DFT results

crystal & space group & case & method & remark & result \\
\hline
Bi$_2$Sc$_3$Se & #12 & neutral vacancy on the Bi sublattice (V$_{\mathrm{Bi}}$) (site 2 of 3), 36-atom supercell & HISS & - & D(E) averaged from about 0.4 eV below to about 0.4 eV above E$_F$ 0.360 states/eV per atom \\
(010) MoW$_2$Nb surface & #71 & 4.5-Å-thick slab & HISS & - & computed band-gap energy 0.0 eV \\
CoPdO3 & R-3 & neutral Co-on-Pd antisite, 40-atom cell & r2SCAN & - & DOS spin polarization near E$_F$ 54.77 %; maximum spin magnetic moment on a single atom 2.538 Bohr magnetons \\
CuAg$_2$SbS$_4$ & #121 & Se on the S site (Se$_{\mathrm{S}}$), site fraction 1/16 & r2SCAN & - & cell parameter a 5.469 Å; cell parameter along the c axis 12.07 Å; average distance from the dopant site to its 4 nearest neighbors 2.576 Å; ΔV/V (per-atom volumes) 0.845 % \\
Zn$_5$Ag$_2$Ru & #69 & - & HSE12 & doubtful & D(E) averaged from about 0.4 eV below to about 0.4 eV above E$_F$ 0.247 states/eV per atom \\
La2Sc & R32 & (10-10) surface, 5.3 Å film & r2SCAN+SOC & doubtful: it includes the strain energy of another functional's geometry & γ$_{surf}$ 0.9 J m-2 \\
Al$_5$Ir$_4$Ta & #123 & Zr on the Ta site (Zr$_{\mathrm{Ta}}$), site fraction 1/4 & r2SCAN & - & D(E) averaged from about 0.4 eV below to about 0.4 eV above E$_F$ 0.235 states/eV per atom \\
Al$_3$ZnBa & #107 & Ge on the Al site (Ge$_{\mathrm{Al}}$) (5-fold site), site fraction 1/15 & PET-OMat-S (machine-learned potential) & - & substitution energy -0.5 eV \\
BeCd3Te2Se2 & Cmm2 & - & PET-MAD-S 1.6 (machine-learned potential) & - & modulus of rigidity (Hill average) 19.38 GPa; VRH Young's modulus 51.12 GPa; highest Γ-point phonon frequency of the simulation cell 418.0 cm-1; mixing energy relative to BeCd$_3$Se$_4$ and BeCd$_3$Te$_4$ in the P-43m structure 19.61 meV per atom; ν$_{VRH}$ 0.319; polycrystalline longitudinal elastic wave velocity v$_l$ 3.623 km/s \\
MgPbGeSnSe$_4$ & #74 & - & PET-OMat-S (machine-learned potential) & - & θ$_D$ from the mean sound velocity 237.3 K \\
Sr2Pd3AuGa4 & P-4m2 & - & PBEsol & - & D(E) averaged from about 0.4 eV below to about 0.4 eV above E$_F$ 0.509 states/eV per atom \\
Al$_4$GeSiO$_{10}$ & #38 & - & HSE06 & - & cell parameter a 9.253 Å; unit-cell parameter b 3.551 Å; cell parameter along the c axis 9.237 Å \\